{"formula": "monoclinic HfO2", "case": "vacancy-La pair (V(O)–La(Hf)), charge +2, spin 1/2, on the O site with 3 Hf at a mean 2.08 Å, about C1 symmetry, nucleus: O with 3 Hf at 2.04 to 2.14 Å, 2.77 Å from the atom with the most spin", "xc": "DD-PBE0 on HSE06 geometries", "¹⁷O hyperfine coupling (Axx + Ayy + Azz)/3 [MHz]": -6.12, "anisotropic part b of the ¹⁷O hyperfine interaction (A∥ = a_iso + 2b) [MHz]": -6.93, "quadrupolar coupling constant χ of oxygen-17 [MHz]": -0.89, "net unpaired spin inside the atomic Voronoi polyhedron [electrons]": 0.039}
{"formula": "alpha-quartz SiO2", "sg": "P3221", "case": "Au on Si's site, charge +1, spin 1, about C1 symmetry, nucleus: O with 2 Si at 1.60 to 1.62 Å, 4.21 Å from the atom with the most spin", "xc": "HSE06 hybrid DFT", "¹⁷O hyperfine coupling (Axx + Ayy + Azz)/3 [MHz]": -0.36, "anisotropic part b of the ¹⁷O hyperfine interaction (A∥ = a_iso + 2b) [MHz]": -3.90, "quadrupolar coupling constant χ of oxygen-17 [MHz]": -4.76, "asymmetry parameter of the electric-field-gradient (EFG) tensor": 0.54, "net unpaired spin inside the atomic Voronoi polyhedron [electrons]": 0.042, "p-orbital spin population in the atom's PAW sphere [electrons]": 0.038}